Simulation summary

According to r²SCAN+rVV10, one Cu atom on free-standing monolayer 1T-PtSe2 with one Se vacancy in the upper face (where it lands from above, in a periodic sheet of 47 atoms) has an energy of the highest occupied state referenced to the atom-side vacuum level of -4.92 eV and an E_LUMO − E_vac (atom side) of -4.68 eV.
According to LAK with a full core hole on r²SCAN geometries, an O atom (neighbours Ga at 1.86 Å (which has 4 O), In at 2.15 Å (6 O), In at 2.35 Å (6 O), In at 2.45 Å (6 O)) in non-crystalline InGaZnO4 formed by cooling at 270 kelvin per picosecond (quenched, defect-free, sample ID 1, 1 eV broadening applied, energy calibrant: measured ZnO peak) (remark: such values missed their lab check; a learned potential made the glass) has an O K-edge XANES onset energy at σ = 0.25 Mb of 531.83 eV, a centre of gravity of the oxygen K-edge X-ray absorption spectrum over 528–548 eV of 538.46 eV, an oxygen K-edge absorption peak energy (1st of 5 peaks) of 533.4 eV, an energy of the 2nd of 5 peaks in the O K-edge XANES of 536.5 eV, an O K-edge XANES peak position (peak 3 of 5) of 539.2 eV and an oxygen K-edge absorption peak energy (4th of 5 peaks) of 541.9 eV.
At the r²SCAN+rVV10 level, the reaction SiH2* → SiH* + H* (decomposition of an adsorbed fragment; the group's H moves to a surface Ge atom that is two bonds from its site) bridging the two atoms of one dimer (Ge and Ge) on otherwise clean Ge(001)-2×1 under +1.5% in-plane strain (periodic surface cell, 2.64 nm²) shows a d_H-Ge (new bond, final state) of 1.54 Å.
According to HSE06-D3//r²SCAN+rVV10, EtCOOH adsorbed on β-Si3N4(0001) with 6.0 F and 6.0 NH per nm² (molecular adsorption, coverage 0.67 nm⁻²) (remark: not checked against measurements) has an energy of adsorption, negative when adsorption is favorable of -0.72 eV.
According to PBEsol on HSE06 geometries, O-site F paired with Si-site P in alpha-quartz silicon(IV) oxide (charge +1, spin 1/2, about C1 symmetry, nucleus: P with 3 O at 1.53 to 1.55 Å, part of the defect and with the most spin) (remark: this charge is never the stable one; the isotropic part lacks core polarization; in a test radical the isotropic part was over 25% off the all-electron value) has a ³¹P isotropic hyperfine interaction a_iso of 2761 MHz and a b(³¹P) (A∥ = a + 2b) of 162 MHz.
At the PBE0-D3(BJ)//ωB97X-D3(BJ) level, the gas-phase dissociation ZnCl(NMe2) → ZnCl + NMe2 (remark: not checked against measurements) shows a bond dissociation energy at 0 K of 2.67 eV.
At the HSE06 hybrid DFT level, P on Si's site next to a vacancy of O in HfSiO4 [I41/amd] (in its lowest form at each charge) (remark: not checked against measurements) shows a minimum eigenvalue of the elastic dipole tensor P(q = -3), electron chemical potential at the VBM (positive for a defect that expands the host) of 0.4 eV, an intermediate principal component of the defect elastic dipole in charge state -3, Fermi energy at the valence-band maximum, positive for a defect that expands the host of 15.1 eV and a P1 in the -3 charge state for EF = Ev (elastic dipole principal values ordered P1 ≥ P2 ≥ P3, positive for dilatation of the crystal) of 24.7 eV.
According to DFT (PBEsol), the band of the antisymmetric Si-H stretch of SiH2 bonded to two Ge (one mode per cell) at the reacting site after the step SiH2(g) → SiH2* (at the two atoms of one dimer (bare Ge and bare Ge)) on clean 2×1-reconstructed Si(001) surface (supercell cross-section 2.4 nm²) (remark: not checked against measurements; the product may have lower forms) has a surface-normal component of the infrared intensity per cell of 0.0 km/mol.